Computed values

formula	case	method	remark	result
amorphous InGaZnO4	O atom (neighbours Ga at 1.88 Å (which has 3 O), Zn at 1.97 Å (4 O), Zn at 2.03 Å (5 O), In at 2.20 Å (5 O); 3.29 Å from the defect) at an O vacancy holding one H (charge 0; as H on metal; the missing O was bonded to 1 In, 1 Ga and 2 Zn; nearest metals Zn at 2.0 Å, Zn at 2.0 Å, Ga at 2.5 Å, In at 2.6 Å and Ga at 3.3 Å)	LAK on r2SCAN geometries	a learned potential made the glass; this form is never the stable one in HSE06	net s spin on the atom (in its PAW sphere) 0.006 electrons; net p spin on the atom (in its PAW sphere) 0.052 electrons
amorphous oxide with a metal composition of In:Ga:Zn = 1:3:6	Zn atom (neighbours O at 1.93, 1.98 and 2.04 Å; nearest metal Zn at 2.80 Å; 1.58 Å from the defect) at an O vacancy with one H 2.4 Å away (charge 0; as H on metal; the missing O was bonded to 1 Ga and 2 Zn; the metals nearest to the vacant site are Zn at 1.6 Å, Ga at 1.8 Å, Ga at 2.7 Å, Zn at 2.9 Å and Zn at 3.4 Å)	LAK on r2SCAN geometries	a learned potential made the glass; this form is never the stable one in HSE06	net s spin on the atom (in its PAW sphere) 0.070 electrons; net p spin on the atom (in its PAW sphere) 0.061 electrons; net d spin on the atom (in its PAW sphere) -0.002 electrons
amorphous oxide with a metal composition of In:Ga:Zn = 1:1:2	Ga atom (neighbours O at 1.83, 1.83, 1.86 and 1.88 Å; nearest metal In at 3.18 Å; 7.27 Å from the defect) at an O vacancy (charge +1; the missing O was bonded to 2 Ga and 1 Zn; nearest metals Ga at 1.9 Å, Zn at 2.3 Å, Ga at 2.4 Å, Zn at 3.1 Å and Ga at 3.5 Å)	LAK on r2SCAN geometries	a learned potential made the glass; this form is never the stable one in HSE06	net s spin on the atom (in its PAW sphere) 0.006 electrons; net p spin on the atom (in its PAW sphere) 0.008 electrons; net d spin on the atom (in its PAW sphere) 0.001 electrons
amorphous In-Ga-Zn oxide (In:Ga:Zn = 4:2:3)	H atom (neighbours Ga at 1.69 Å (which has 4 O), In at 1.91 Å (3 O); nearest O at 2.60 and 2.64 Å) at an O vacancy holding one H (charge 0; as H on metal; the missing O was bonded to 2 In and 1 Zn; nearest metals Zn at 1.9 Å, In at 1.9 Å, In at 2.9 Å, In at 2.9 Å and Ga at 3.2 Å)	LAK on r2SCAN geometries	a learned potential made the glass; this form is never the stable one in HSE06	net s spin on the atom (in its PAW sphere) 0.035 electrons
amorphous Ga-Zn oxide (Ga:Zn = 2:1)	H atom (neighbours Zn at 1.76 Å (which has 3 O), Ga at 1.80 Å (3 O); nearest O at 2.64 and 2.67 Å) at an O vacancy holding one H (charge 0; as H on metal; the missing O was bonded to 2 Ga and 1 Zn; nearest metals Ga at 1.8 Å, Zn at 2.0 Å, Ga at 2.4 Å, Ga at 2.6 Å and Zn at 3.2 Å)	LAK on r2SCAN geometries	a learned potential made the glass; it may ionize in a larger cell; this form is never the stable one in HSE06	net s spin on the atom (in its PAW sphere) 0.023 electrons
amorphous Ga-Zn oxide (Ga:Zn = 1:1)	O atom (neighbours Ga at 1.82 Å (which has 4 O), Ga at 1.85 Å (3 O), Zn at 1.90 Å (4 O); 3.31 Å from the defect) at an O vacancy holding one H (charge 0; as H on metal; the missing O was bonded to 3 Ga; nearest metals Ga at 1.9 Å, Ga at 2.0 Å, Ga at 2.4 Å, Zn at 2.9 Å and Zn at 3.4 Å)	HSE06 on r2SCAN geometries	a learned potential made the glass; it may ionize in a larger cell; this form is never the stable one in HSE06	net s spin on the atom (in its PAW sphere) 0.012 electrons; net p spin on the atom (in its PAW sphere) 0.034 electrons
amorphous oxide with a metal composition of In:Ga:Zn = 2:3:1	In atom (neighbours O at 2.09, 2.12, 2.12, 2.18 and 2.47 Å; nearest metal Ga at 3.00 Å; 5.31 Å from the defect) at an O vacancy holding one H (charge 0; as H on metal; the missing O was bonded to 1 In and 2 Ga; nearest metals Ga at 1.7 Å, In at 2.2 Å, Ga at 2.4 Å, Ga at 3.4 Å and Ga at 3.8 Å)	LAK on r2SCAN geometries	a learned potential made the glass; this form is never the stable one in HSE06	net s spin on the atom (in its PAW sphere) 0.026 electrons; net p spin on the atom (in its PAW sphere) 0.027 electrons; net d spin on the atom (in its PAW sphere) 0.014 electrons
amorphous oxide with a metal composition of In:Ga:Zn = 2:1:1	In atom (neighbours O at 2.10, 2.17, 2.19, 2.25, 2.31 and 2.32 Å; nearest metal Ga at 3.24 Å; 5.18 Å from the defect) at an O vacancy holding one H (charge 0; as H on metal; the missing O was bonded to 1 In, 1 Ga and 1 Zn; nearest metals Ga at 1.7 Å, Zn at 1.9 Å, In at 2.5 Å, In at 3.7 Å and In at 3.9 Å)	HSE06 on r2SCAN geometries	a learned potential made the glass; it may ionize in a larger cell; this form is never the stable one in HSE06	net s spin on the atom (in its PAW sphere) 0.006 electrons; net p spin on the atom (in its PAW sphere) 0.003 electrons; net d spin on the atom (in its PAW sphere) 0.002 electrons
amorphous Ga-Zn-O with Ga:Zn = 5:1	O atom (neighbours Ga at 1.88 Å (which has 3 O), Ga at 1.91 Å (4 O), Ga at 2.04 Å (4 O); 2.8 Å from the defect) at an O vacancy holding one H (charge 0; as H on metal; the missing O was bonded to 2 Ga and 1 Zn; nearest metals Ga at 1.8 Å, Zn at 2.0 Å, Ga at 2.2 Å, Ga at 2.6 Å and Ga at 2.8 Å)	LAK on r2SCAN geometries	a learned potential made the glass; it may ionize in a larger cell; this form is never the stable one in HSE06	net s spin on the atom (in its PAW sphere) 0.014 electrons; net p spin on the atom (in its PAW sphere) 0.069 electrons
amorphous oxide with a metal composition of In:Ga:Zn = 2:1:2	In atom (neighbours O at 2.06, 2.13, 2.16, 2.17 and 2.25 Å; nearest metal Zn at 3.05 Å; 5.23 Å from the defect) at an O vacancy holding one H (charge 0; as H on metal; the missing O was bonded to 2 Ga and 1 Zn; nearest metals Ga at 1.7 Å, Zn at 1.9 Å, Ga at 2.3 Å, Zn at 3.0 Å and In at 3.4 Å)	r2SCAN	a learned potential made the glass; it may ionize in a larger cell; this form is never the stable one in HSE06	net s spin on the atom (in its PAW sphere) 0.006 electrons; net p spin on the atom (in its PAW sphere) 0.000 electrons; net d spin on the atom (in its PAW sphere) 0.000 electrons
amorphous oxide with a metal composition of In:Ga:Zn = 1:1:4	In atom (neighbours O at 2.17, 2.19, 2.22, 2.22, 2.35 and 2.54 Å; H at 2.13 Å; nearest metal Zn at 3.09 Å; 2.12 Å from the defect) at an O vacancy with one H 2.3 Å away (charge 0; as H on metal; the missing O was bonded to 1 In and 3 Zn; the metals nearest to the vacant site are Zn at 1.7 Å, Zn at 1.8 Å, Zn at 1.8 Å, In at 2.3 Å and Ga at 3.6 Å)	r2SCAN	a learned potential made the glass; it may ionize in a larger cell; this form is never the stable one in HSE06	net s spin on the atom (in its PAW sphere) 0.004 electrons; net p spin on the atom (in its PAW sphere) 0.007 electrons; net d spin on the atom (in its PAW sphere) 0.004 electrons
amorphous Ga-Zn oxide (Ga:Zn = 1:2)	Ga atom (neighbours O at 1.83, 1.89 and 1.93 Å; nearest metal Zn at 2.74 Å; 2.14 Å from the defect) with the most spin in its sphere at an O vacancy holding one H (charge 0; as H on metal; the missing O was bonded to 2 Ga and 1 Zn; nearest metals Zn at 1.7 Å, Ga at 2.1 Å, Ga at 2.1 Å, Ga at 3.4 Å and Zn at 3.4 Å)	LAK on r2SCAN geometries	a learned potential made the glass; it may ionize in a larger cell; this form is never the stable one in HSE06	net s spin on the atom (in its PAW sphere) 0.169 electrons; net p spin on the atom (in its PAW sphere) 0.117 electrons; net d spin on the atom (in its PAW sphere) -0.001 electrons
a-Ga2O3	O atom (neighbours Ga at 1.84 Å (which has 4 O), Ga at 1.86 Å (4 O), Ga at 1.89 Å (4 O); 3.93 Å from the defect) at an O vacancy holding one H (charge 0; as H on metal; the missing O was bonded to 3 Ga; nearest metals Ga at 1.5 Å, Ga at 2.0 Å, Ga at 3.0 Å, Ga at 3.2 Å and Ga at 3.3 Å)	LAK on r2SCAN geometries	a learned potential made the glass; this form is never the stable one in HSE06	net s spin on the atom (in its PAW sphere) 0.009 electrons; net p spin on the atom (in its PAW sphere) 0.071 electrons